DFT results

| compound | case | method | remark | net s spin on the atom (in its PAW sphere) [electrons] | net p spin on the atom (in its PAW sphere) [electrons] |
|---|---|---|---|---|---|
| amorphous InGaZnO$_{4}$ | O atom (neighbours Ga at 1.93 Å (which has 4 O), Ga at 1.99 Å (5 O), Zn at 2.11 Å (5 O), In at 2.17 Å (3 O); 3.02 Å from the defect) at an O vacancy holding one H (charge 0; as H on metal; the missing O was bonded to 1 In and 3 Zn; nearest metals In at 1.6 Å, Zn at 2.2 Å, Zn at 2.3 Å, Zn at 3.0 Å and In at 3.2 Å) | r2SCAN | a learned potential made the glass; it may ionize in a larger cell; this form is never the stable one in HSE06 | 0.005 | 0.039 |